{"formula": "ordered Ta0.8Nb0.2Mo", "sg": "No. 123", "case": "(101) slab, 9.4 Å thin film", "xc": "HSE", "remark": "doubtful: it includes the strain energy of another functional's geometry", "surface energy [J/m2]": 3.39}
{"formula": "Ca3Ga3Ni2", "sg": "No. 12", "case": "(010) slab, 10.2 Å thin film", "xc": "HSE", "remark": "doubtful: it includes the strain energy of another functional's geometry", "surface energy [J/m2]": 1.18}
{"formula": "InO4W", "sg": "No. 65", "case": "(010) slab, 7.0 Å thin film", "xc": "HSEsol", "remark": "doubtful: it includes the strain energy of another functional's geometry", "surface energy [J/m2]": 0.87}
{"formula": "Cr4Mo3V2", "sg": "No. 164", "case": "(10-10) slab, 3.6 Å thin film", "xc": "DFT-LDA", "remark": "doubtful: it includes the strain energy of another functional's geometry", "surface energy [J/m2]": 3.47}
{"formula": "Ag2AuPt", "sg": "No. 12", "case": "(010) slab, 5.6 Å thin film", "xc": "DFT-LDA", "remark": "doubtful: it includes the strain energy of another functional's geometry", "surface energy [J/m2]": 1.84}
{"formula": "GeNiTi", "sg": "No. 62", "case": "(010) slab, 5.6 Å thin film", "xc": "GGA-PBEsol", "surface energy [J/m2]": 2.46}
{"formula": "Ru2CoNiAl4", "sg": "I4/mmm", "case": "(100) surface, 8.3 Å film", "xc": "r²SCAN", "surface energy [J/m2]": 2.27}
{"formula": "BiCaNa3Sb2Sr2", "sg": "No. 38", "case": "(010) slab, 7.0 Å thin film", "xc": "GGA-PBEsol", "surface energy [J/m2]": 0.67}
{"formula": "CaNbRh2", "sg": "No. 123", "case": "(110) slab, 4.4 Å thin film", "xc": "rVV10", "surface energy [J/m2]": 1.41}
{"formula": "Ni2Si4Zr3", "sg": "No. 12", "case": "(110) slab, 10.8 Å thin film", "xc": "r²SCAN", "surface energy [J/m2]": 1.92}
{"formula": "Y2NiSi2", "sg": "C2/m", "case": "(001) surface, 8.8 Å film", "xc": "r²SCAN", "surface energy [J/m2]": 1.23}
{"formula": "CoNi2Te2", "sg": "No. 72", "case": "(010) slab, 10.4 Å thin film", "xc": "HSE", "remark": "doubtful: it includes the strain energy of another functional's geometry", "surface energy [J/m2]": 0.35}
{"formula": "Co2NiY3", "sg": "No. 123", "case": "(110) slab, 7.0 Å thin film", "xc": "PET-OMat-S (machine-learned potential)", "surface energy [J/m2]": 1.20}
{"formula": "Ba2Zn", "sg": "No. 140", "case": "(101) slab, 5.5 Å thin film", "xc": "GGA-PBEsol", "surface energy [J/m2]": 0.40}
{"formula": "CuGaO4Sn2", "sg": "No. 12", "case": "(100) slab, 16.9 Å thin film", "xc": "mBEEF", "remark": "doubtful: it includes the strain energy of another functional's geometry", "surface energy [J/m2]": 0.15}
{"formula": "NiPtScSn", "sg": "No. 216", "case": "(110) slab, 6.8 Å thin film", "xc": "SOGGA", "remark": "doubtful: it includes the strain energy of another functional's geometry", "surface energy [J/m2]": 1.39}
{"formula": "Ti2Se", "sg": "C2/m", "case": "(110) surface, 9.8 Å film", "xc": "r2SCAN+SOC", "remark": "doubtful: it includes the strain energy of another functional's geometry", "surface energy [J/m2]": 1.43}
{"formula": "AlRh8", "sg": "No. 139", "case": "(110) slab, 11.3 Å thin film", "xc": "GGA-PBEsol", "surface energy [J/m2]": 2.61}
{"formula": "Ga4MgYb", "sg": "No. 187", "case": "(11-20) slab, 4.4 Å thin film", "xc": "HSE12s", "remark": "doubtful: it includes the strain energy of another functional's geometry", "surface energy [J/m2]": 0.86}
{"formula": "Co4Fe5Ge", "sg": "No. 12", "case": "(100) slab, 23.0 Å thin film", "xc": "PET-OMat-S (machine-learned potential)", "surface energy [J/m2]": 2.74}
{"formula": "CsCuF3", "sg": "No. 127", "case": "(100) slab, 12.9 Å thin film", "xc": "PBEsol+D3", "remark": "doubtful: it includes the strain energy of another functional's geometry", "surface energy [J/m2]": 0.40}
{"formula": "HfLaRh2", "sg": "No. 123", "case": "(110) slab, 9.2 Å thin film", "xc": "HSEsol", "remark": "doubtful: it includes the strain energy of another functional's geometry", "surface energy [J/m2]": 1.23}
{"formula": "MgCdZn3Te5", "sg": "Cm", "case": "(010) surface, 4.4 Å film", "xc": "HSE", "surface energy [J/m2]": 0.22}
{"formula": "Ir8Ru", "sg": "No. 139", "case": "(110) slab, 22.9 Å thin film", "xc": "GGA-PBEsol", "surface energy [J/m2]": 3.27}
{"formula": "Ba4ZnO", "sg": "Cmcm", "case": "(001) surface, 10.7 Å film", "xc": "MS-PBEl", "remark": "doubtful: it includes the strain energy of another functional's geometry", "surface energy [J/m2]": 0.33}
{"formula": "AsBe2PSr", "sg": "No. 107", "case": "(100) slab, 5.6 Å thin film", "xc": "r²SCAN", "remark": "doubtful: the cells may differ in a second way, such as a distortion that only some of them made, so their differences needn't come from the stated change", "surface energy [J/m2]": 1.10}
{"formula": "Co4GaMn3", "sg": "No. 139", "case": "(100) slab, 9.9 Å thin film", "xc": "HSE", "remark": "doubtful: it includes the strain energy of another functional's geometry", "surface energy [J/m2]": 1.21}
{"formula": "ditantalum silicide (Ta2Si)", "sg": "No. 62", "case": "(100) slab, 13.4 Å thin film", "xc": "MS-PBEl", "remark": "doubtful: it includes the strain energy of another functional's geometry", "surface energy [J/m2]": 3.30}
{"formula": "Ca2GaPd6", "sg": "No. 12", "case": "(001) slab, 17.6 Å thin film", "xc": "DFT-LDA", "remark": "doubtful: it includes the strain energy of another functional's geometry", "surface energy [J/m2]": 1.29}
{"formula": "AmF2O2Rb", "sg": "No. 166", "case": "(11-20) slab, 6.3 Å thin film", "xc": "GGA-PBEsol", "surface energy [J/m2]": 0.41}
{"formula": "Ni8P2Sc", "sg": "No. 12", "case": "(001) slab, 6.7 Å thin film", "xc": "GGA-PBEsol", "surface energy [J/m2]": 2.17}
{"formula": "Pt5W", "sg": "No. 65", "case": "(100) slab, 7.8 Å thin film", "xc": "HSE", "remark": "doubtful: it includes the strain energy of another functional's geometry", "surface energy [J/m2]": 2.26}